crystal & space group & system & functional & per-atom volume change ΔV/V_0 [%] \\
\hline
orthorhombic GaLi₂ & Cmcm, orthorhombic & Hg incorporated on the Ga sublattice (Hg(Ga)), 1 of 12 replaced & DFT (PBEsol) & 1.082 \\